DFT results

When the electron-attachment-induced cleavage of vapor-phase PO2 into neutral PO and the atomic oxygen anion is calculated with ωB97M-V//ωB97X-D3(BJ) (remark: not checked against measurements), the thermochemical threshold energy at 0 K is 3.64 eV.

When the reaction Ru(EtCp)(dmpd)* + O* → Ru(CH3C(CH)CHC(CH2)CH3)(EtCp)* + OH* on Ru(0001) precovered with 5.0 O per nm² (1.59 nm² cell, dmpd: 2,4-dimethylpentadienyl) is calculated with RPBE//rev-vdW-DF2, the activation barrier from the separately adsorbed reactants is 1.50 eV.